Substitutional silicon on the sulfur site (SiS) in CdI2-type HfS$_{2}$ was studied in DD-RSH-CAM (remark: this charge state isn't settled), where its distance from the Si atom to its nearest neighbour, Hf (charge -1) equals 2.63 Å, its displacement of the Si atom from the lattice site (charge -1) equals 0.32 Å, its distance from the Si atom to its nearest neighbour, Hf (charge -2) equals 2.57 Å and its displacement of the Si atom from the lattice site (charge -2) equals 0.28 Å.